Cu2 S2 Se2 Sn1 Zn1(010) surface (No. 42), top layer ZnSnS2, then Se, from the bulk band edges by DFT (r2SCAN) => ionization potential 5.21 eV
C14H9CuNO5(10-1) surface (No. 4), top layer CuO2H2, then C2H by r²SCAN+rVV10 => bulk CBM minus lowest unoccupied surface-state energy 0.78 eV, average surface stress (f_xx + f_yy)/2 (positive in tension) 0.2 N/m
Ag1 Au1 O4 Sr2(110) surface (No. 12), top layer half a layer of SrAg, then O, from the bulk band edges by DFT (r2SCAN) => ionization potential 2.65 eV
CrB-type HfAl(010) surface (No. 63), top layer Al, then Hf by DFT (r2SCAN) => average surface stress (f_xx + f_yy)/2 (positive in tension) 2.2 N/m